Compound  Space group  System  Theory  Remark  γ_surf [J/m2]
CoTeO3  Pnma  (001) surface, 5.3 Å film  PBEsol  not the ground state; doubtful  0.2
SrNiTeO6  No. 149  (11-20) facet, 5.0 Å film  SevenNet-0 (machine-learned potential)  -  0.8